Ti adatom defect on a suspended 1T-HfS2 monolayer / dielectric-dependent range-separated hybrid r²SCAN (remark: such values missed their lab check) / charge-state transition level (+2/+1) referenced to the VBM 1.42 eV / charge-state transition level (+2/+1) under the CBM 1.63 eV / position of the +2/+1 defect transition level relative to E_vac -6.07 eV / charge-state transition level (+1/0) referenced to the VBM 2.19 eV / charge-state transition level (+1/0) under the CBM 0.86 eV / position of the +1/0 defect transition level relative to E_vac -5.30 eV
one arsenic atom replacing aluminum in the uppermost plane of the aluminum-terminated (001) face of theta-CuAl2 / rev-vdW-DF2 / z(As) − z(top atoms of clean surface) 0.35 Å / Δr(As) relative to the lattice site 0.50 Å / distance between As and the closest Cu atom 2.53 Å / distance between As and the closest Al atom 2.65 Å / net Bader charge of As -0.76 e / maximum atomic displacement d_max in the host 0.41 Å